crystal & space group & system & functional & remark & result \\
\hline
ThNAt & P4/nmm, tetragonal & nanosheet, layer count 3 & rVV10 & - & hole conductivity effective mass (directional harmonic mean) 0.337 m_e \\
Mo$_{3}$Al$_{8}$ & C2/m, monoclinic & Li-for-Al substitution (site 4 of 4), 1/24 substitution & PET-OMat-S (machine-learned potential) & - & ΔE$_{sub}$ 0.67 eV \\
Ba$_{6}$Mg$_{6}$AsP$_{5}$H$_{6}$ & P31m, trigonal & - & mBEEF & - & formation energy per atom -0.93 eV/atom \\
MgCd5Te6 & P2 & neutral Mg interstitial, 24-atom cell & GGA-PBEsol & doubtful & M$_{tot}$ per cell 0.233 μB; largest atomic spin magnetic moment 0.038 μB \\
Ga7BAs4Sb4 & P1 & neutral As-on-Sb antisite (site 2 of 4), 32-atom cell, from the pure elements & GGA-PBEsol & - & defect formation energy -0.33 eV \\
LaYOs$_{4}$ & F$\bar{4}$3m, cubic & neutral Y vacancy, cell size N$_{atoms}$ = 48 & r²SCAN & - & avg. 1NN radial relaxation around the defect (+ outward, − inward) 0.007 Å; maximum displacement of a host atom from its unrelaxed position 0.382 Å \\
Ti$_{3}$S$_{5}$Te & P3m1, trigonal & P-for-Te substitution, 1/4 substitution & MACE-MPA-0 (machine-learned potential) & doubtful: it includes the strain energy of another functional's geometry & ΔE$_{sub}$ 0.66 eV \\
Pd$_{5}$Al$_{3}$ & Pbam, orthorhombic & Au-for-Pd substitution (next to 5 Al and 7 Pd), 1/20 substitution & vdW-DF-cx & doubtful: it includes the strain energy of another functional's geometry & ΔE$_{sub}$ 0.71 eV \\
MnO & R$\bar{3}$m, rhombohedral & Ag-for-Mn substitution, doped at 1 in 14, biaxially strained by -3.6% in the (0001) plane & r²SCAN & doubtful: it includes the strain energy of another functional's geometry & ΔE$_{sub}$ 3.17 eV \\
Cd4ZnSeTe4 & Cm & (010) surface, 6.7 Å film & PET-MAD-S 1.6 (machine-learned potential) & - & γ$_{surf}$ 0.33 J/m² \\
(1 0 0) PbSnSe$_{2}$ surface & P4/nmm, tetragonal & 6.5 Å thick film & HSE & doubtful: it includes the strain energy of another functional's geometry & γ$_{surf}$ 0.37 J/m² \\
TaRh$_{2}$Ga & P4/mmm, tetragonal & - & PET-OMat-S (machine-learned potential) & - & elastic tensor component C$_{44}$ 102.2 GPa; ν$_{VRH}$ 0.312; longitudinal wave velocity of the polycrystalline aggregate 5.082 km/s; polycrystalline transverse sound velocity 2.654 km/s; Debye temperature from elastic wave velocities 359.1 K \\
SrRhZnIn & R3m, rhombohedral & Au-for-Rh substitution, 1/8 substitution & GGA-PBEsol & - & ΔE$_{sub}$ -0.33 eV \\
SrCu$_{2}$As$_{2}$ & - & thin film exposing the (100) face, thickness t ≈ 11 Å (ordered-cell indices) & HISS & - & density of electronic states g(E) within roughly 0.2 eV on either side of the Fermi level 0.250 states/eV per atom \\
HfZr$_{2}$TiS$_{6}$O$_{2}$ & C2, monoclinic & - & rMS-RPBEl & - & hole conductivity effective mass (directional harmonic mean) 0.904 m_e \\
Sr2Ca6Ir & Fm-3m & - & r²SCAN & - & lattice constant a 11.44 Å \\
PdZnIn$_{4}$ & P4/mmm, tetragonal & Al-for-In substitution, 1/16 substitution & HSE & - & density of electronic states g(E) within roughly 0.4 eV on either side of the Fermi level 0.277 states/eV per atom \\
Au14CuGe & Amm2 & neutral Cu-on-Au antisite (site 2 of 7), 32-atom cell, from the pure elements & r²SCAN & - & defect formation energy 0.11 eV \\
Sc3Ga & Pm-3m & neutral C interstitial, 32-atom cell, Sc-rich & r²SCAN & - & defect formation energy -2.64 eV \\
(1 0 0) Ga$_{2}$AlNP$_{2}$ surface & I$\bar{4}$m2, tetragonal & 5.5 Å thick film & PET-OMat-S (machine-learned potential) & - & γ$_{surf}$ 0.89 J/m² \\
B3 AlSb & - & vanadium-for-Al substitution, 1/16 substitution & DFT-LDA & - & ΔE$_{sub}$ 2.14 eV \\
YRh2PdGa4 & R-3m & (11-20) surface, 10.5 Å film & HSE & - & work function Φ 4.40 eV \\
rutile GeO$_{2}$ & - & vanadium-for-Ge substitution, 1/8 substitution & GGA-PBEsol & - & M$_{tot}$ per cell 1 μB; largest atomic spin magnetic moment 0.820 μB \\
V$_{7}$W$_{2}$Mo$_{2}$ & C2/m, monoclinic & - & GGA-PBEsol & without LO-TO splitting & highest-frequency Γ mode without LO–TO splitting 293 cm-1 \\
TiW & R3 & neutral H interstitial, 32-atom cell & r²SCAN & - & maximum displacement of a host atom from its unrelaxed position 0.031 Å \\
Sc$_{6}$S$_{5}$ & C2/m, monoclinic & - & HSE & - & computed bandgap 0.00 eV \\
BeZnHg₃Te₅ (beryllium zinc mercury telluride) & P1 & - & HSE & - & computed bandgap 1.09 eV \\
(1 0 1) Nb$_{4}$WSi$_{3}$ surface & I4/mcm, tetragonal & 9.0 Å thick film & HISS & doubtful: it includes the strain energy of another functional's geometry & γ$_{surf}$ 2.57 J/m² \\
MnFe$_{5}$Ni & I4mm, tetragonal & - & r²SCAN & - & density of electronic states g(E) within roughly 0.4 eV on either side of the Fermi level 0.828 states/eV per atom; spin polarization near E$_{F}$ -25.31 %; largest atomic spin magnetic moment 2.758 μB \\
(1 1 0) La$_{3}$ZnIn$_{2}$ surface & P4/mmm, tetragonal & 10.6 Å thick film & GGA-PBEsol & - & work function Φ 2.95 eV \\
Al$_{7}$P$_{5}$As$_{2}$ & R3m, rhombohedral & neutral interstitial Al, 56-atom host supercell, chemical potentials taken from the elemental phases & MACE-MPA-0 (machine-learned potential) & - & defect formation energy 2.56 eV \\
Sr2OTe & Cmcm & (110) surface, 12.2 Å film & HSE & - & computed minimum vertical band gap 2.469 eV \\